DFT results

amorphous In-Ga-Zn oxide (In:Ga:Zn = 3:1:2), In atom (bonded to 6 O; 2.36 Å from the defect) at an O vacancy holding one H (charge -1; as H on metal; the missing O was bonded to 2 In, 1 Ga and 1 Zn; nearest metals Zn at 1.9 Å, Ga at 2.0 Å, In at 2.1 Å, In at 2.4 Å and Ga at 3.4 Å) | HSE06 on r2SCAN geometries (remark: such values missed their lab check, which had only other elements; a learned potential made the glass; it may ionize in a larger cell; metals trap two of the electrons, and in HSE06 such forms are almost never as stable as charge +1) | QCC C_Q for In-115: 196 MHz
a-In–Ga–Zn–O with cation ratio In:Ga:Zn = 4:1:1, O atom (bonded to 2 In and 2 Zn; 2.85 Å from the defect) at an O vacancy holding one H (charge -1; as H on metal; the missing O was bonded to 3 In and 1 Zn; nearest metals Ga at 1.7 Å, In at 1.7 Å, In at 2.5 Å, In at 2.9 Å and Zn at 3.2 Å) | r2SCAN (remark: such values missed their lab check; a learned potential made the glass; metals trap two of the electrons, and in HSE06 such forms are almost never as stable as charge +1) | ¹⁷O quadrupole coupling constant (C_Q): 1.91 MHz | electric-field-gradient (EFG) asymmetry η: 0.63